Computed values

Formula & Method & Remark & Result \\
\hline
glassy B$_{12.3}$Si$_{11.9}$Zn$_{10.7}$Al$_{4.8}$O$_{60.2}$ & r2SCAN+rVV10 & a learned potential made the glass & density 2.969 g/cm³; Young's modulus 60.8 GPa; mean coordination of the cations 3.83; mean bond length 1.697 Å; formation energy -2.54 eV/atom \\
amorphous Ge31Si15Sb14Se20.4S19.6 & r2SCAN+D3 & a learned potential made the glass & formation energy -0.144 eV/atom \\
amorphous Hf53Y47 oxynitride with 10% N & r2SCAN+rVV10 & a learned potential made the glass & density 7.496 g/cm³; Young's modulus 128 GPa; mean coordination of the cations 6.25; mean bond length 2.203 Å; formation energy -3.57 eV/atom \\
glassy Al$_{15.9}$Si$_{14.8}$La$_{6.3}$O$_{63}$ & a learned potential & - & density 3.287 g/cm³; number density 72.59 atoms/nm³; mean coordination of the cations 4.634 \\
glassy Hf$_{11.8}$Al$_{10.7}$Y$_{8.6}$Ta$_{4.7}$O$_{64.2}$ & DFT-r2SCAN & a learned potential made the glass & static dielectric constant 15.4 \\
glassy B$_{22}$Al$_{18}$O$_{60}$ & r2SCAN with HSE06's shift & a learned potential made the glass & computed Tauc gap 6.93 eV; refractive index at 633 nm 1.573 \\
glassy B$_{21.1}$Al$_{9.2}$Ge$_{4.6}$Si$_{3.5}$O$_{61.6}$ & r2SCAN+rVV10 & a learned potential made the glass & density 2.369 g/cm³; Young's modulus 43.4 GPa; mean coordination of the cations 3.54; mean bond length 1.564 Å; formation energy -2.58 eV/atom \\
amorphous Zr71Bi29 oxide & r2SCAN with HSE06's shift & a learned potential made the glass & computed Tauc gap 3.80 eV; refractive index at 633 nm 2.305 \\
glassy Si$_{24.5}$Na$_{12.2}$Ti$_{2.8}$O$_{60.6}$ & r2SCAN+rVV10 & a learned potential made the glass & density 2.445 g/cm³; Young's modulus 55.7 GPa; mean coordination of the cations 4.41; mean bond length 1.933 Å; formation energy -2.85 eV/atom \\
amorphous Ge29Si10Se51.9Te9.2 & a learned potential & - & density 4.190 g/cm³; number density 32.98 atoms/nm³; mean coordination 2.774 \\
glassy Al$_{14.3}$Si$_{12.4}$La$_{10.9}$O$_{62.5}$ & DFT-r2SCAN & a learned potential made the glass & formation energy -3.255 eV/atom \\
amorphous Al62Si20Ti18 oxide & r2SCAN with HSE06's shift & a learned potential made the glass & computed Tauc gap 4.44 eV; refractive index at 633 nm 1.779 \\